Task: estimate the HSE06 result for KN3H8 (space group C2221).
Answer: computed lowest direct bandgap 4.04 eV